Simulation summary

[SCAN+rVV10] YSH (P63/mmc), -1% (11-20) biaxial strain: volume = 14.8 Å³ per atom